{"compound": "orthorhombic Ba₂CuGa₃Ge₄ (barium copper gallium germanide)", "space_group": "C222, #21", "system": "Si_Ga center (4-fold site), substituted fraction x = 1/9", "method": "DFT (PBEsol)", "substitution energy [eV]": 0.57}
{"compound": "MoPtNi2", "space_group": "I-4m2", "system": "(100) surface, 3.6 Å film", "method": "SevenNet-0 (machine-learned potential)", "surface energy σ [J m⁻²]": 2.22}